Q: What does DFT-PBEsol give for a Zr_Hf center in Al₃AuHf₂ (R-3m) (with 12.5% zirconium)?
A: The average DOS within approximately ±0.4 eV of the Fermi level is 0.625 states/eV per atom.

Task: estimate the DFT-r2SCAN result for a Hf_Ti center in a sheet of titanium(IV) selenide (with 25% hafnium) (remark: doubtful).
Answer: average DOS within approximately ±0.4 eV of the Fermi level 0.148 states/eV per atom

Task: estimate the DFT (LDA) result for a neutral Va_S center in TiZrS₂Se₂ (P-3m1) (24-site supercell) (remark: doubtful).
Answer: average DOS within approximately ±0.4 eV of the Fermi level 0.478 states/eV per atom

Q: What does DFT-r2SCAN give for a B_C center in Zr₄CN₃ (Pmmm) (1 out of 4)?
A: The average DOS within approximately ±0.4 eV of the Fermi level is 0.292 states/eV per atom.

Task: estimate the DFT (LDA) result for Mn substituting for Nb in NbCoCu (Imma) (25% Mn).
Answer: average DOS within approximately ±0.4 eV of the Fermi level 1.163 states/eV per atom, spin polarization near the Fermi level -13.66 %, net spin magnetisation per cell 4.173 Bohr magnetons and maximum local spin moment 2.833 Bohr magnetons

Task: estimate the DFT-PBEsol result for a substitutional vanadium impurity at the Mo site in MoHfN₂ (P-6m2) (with 11.1% vanadium).
Answer: average DOS within approximately ±0.4 eV of the Fermi level 0.542 states/eV per atom

Q: What does DFT-PBE give for a neutral As_N center (next to 1 Al) in Al₃InN₃As (P3m1) (+3% biaxial strain in the (0001) plane of the ordered structure, 32-atom supercell)?
A: The average DOS within approximately ±0.4 eV of the Fermi level is 0.103 states/eV per atom.

Task: estimate the DFT-PBEsol result for TaC (P63mc).
Answer: average DOS within approximately ±0.4 eV of the Fermi level 0.359 states/eV per atom

Q: What does DFT-PBE give for Hg substituting for Al (site 4 of 5) in TiMoAl10 (P312) (1 in 30) (remark: doubtful)?
A: The average DOS within approximately ±0.4 eV of the Fermi level is 0.520 states/eV per atom.

Task: estimate the DFT-PBE result for a neutral Va_Mo center in ordered W₀.₅Mo₀.₅B₂ (R3m) (24-site supercell).
Answer: average DOS within approximately ±0.4 eV of the Fermi level 0.268 states/eV per atom

Q: What does DFT-PBEsol give for a Si_Ga center in GaTh₂H₄ (I4/mcm) (1 out of 6) (remark: doubtful: the average over energy may be far from the value at the Fermi level itself, and can even change the other way)?
A: The average DOS within approximately ±0.4 eV of the Fermi level is 0.288 states/eV per atom.

Task: estimate the DFT-PBEsol result for rock-salt TiN (Fm-3m).
Answer: average DOS within approximately ±0.4 eV of the Fermi level 0.402 states/eV per atom

Task: estimate the DFT-r2SCAN result for an Au_Pt center in PtIr (R-3m) (1 out of 16).
Answer: average DOS within approximately ±0.4 eV of the Fermi level 1.239 states/eV per atom

Task: estimate the DFT-PBEsol result for Zr2CN (P4/mmm).
Answer: average DOS within approximately ±0.4 eV of the Fermi level 0.255 states/eV per atom and formation energy referenced to the Fm-3m phases of ZrN and ZrC -44.63 meV/atom

Q: What does DFT (LDA) give for an Al_Si center (site 2 of 2) in WSiC₂ (P3m1) (1 out of 8)?
A: The average DOS within approximately ±0.4 eV of the Fermi level is 0.360 states/eV per atom.

Q: What does DFT-r2SCAN give for Cd3MgSe4 (R-3m)?
A: The average DOS within approximately ±0.4 eV of the Fermi level is 0.090 states/eV per atom.

Task: estimate the SCAN result for Al substituting for Si (5-fold site) in LaIrSi3 (I4mm) (3.7% Al).
Answer: average DOS within approximately ±0.4 eV of the Fermi level 0.298 states/eV per atom

Q: What does DFT-r2SCAN give for ordered Hf₀.₅Zr₀.₅N (P-3m1)?
A: The average DOS within approximately ±0.4 eV of the Fermi level is 0.248 states/eV per atom.

Task: estimate the DFT-PBEsol result for Nb₂Ta₄CN₅ (Pm).
Answer: average DOS within approximately ±0.4 eV of the Fermi level 0.133 states/eV per atom

Task: estimate the DFT-r2SCAN result for Hf₄N₃ (R3m) (remark: doubtful).
Answer: average DOS within approximately ±0.4 eV of the Fermi level 0.399 states/eV per atom

Task: estimate the r2SCAN+rVV10 result for a neutral Pbᵢ center in PbSnAg₅O₆ (P312) (26-site supercell).
Answer: average DOS within approximately ±0.4 eV of the Fermi level 0.117 states/eV per atom

Q: What does PW91 give for a neutral Va_Ti center in WTi (Pm-3m) (32-site supercell)?
A: The average DOS within approximately ±0.4 eV of the Fermi level is 1.052 states/eV per atom.

Task: estimate the DFT-PBE result for Ba substituting for Sr in SrHfP2 (R-3m) (1 in 7).
Answer: average DOS within approximately ±0.4 eV of the Fermi level 0.169 states/eV per atom

Task: estimate the DFT-PBE result for Ga₂CO (P3m1).
Answer: average DOS within approximately ±0.4 eV of the Fermi level 0.102 states/eV per atom